First-principles data

Compound; Method; Remark; Largest interstitial void radius, measured to the nearest nucleus [angstrom]
Σ11 (332)[1-10] symmetric tilt grain boundary in rock-salt HfN; DFT-r2SCAN; may depend on the cell's size; 2.31